formula, space group, method, electron effective mass [electron masses]
SrSnSe2, Pmn21, r²SCAN+rVV10, 0.26